formula, system, theory, remark, apparent reaction barrier measured from the isolated neutral dangling bond and gaseous NH3 [eV]
germanium dangling bond with three silicon neighbors near the interface between SiO2 and relaxed Si0.75Ge0.25(001), "0.5 Å into the Si0.75Ge0.25 from interface 2, total charge 0, reaction: Ge• + NH3 → Ge-NH2 + H", r2SCAN+rVV10, "one path at one site in one model; the bonds that change differ from those named; the released atom ends up bonded, not free; not checked against measurements", 1.35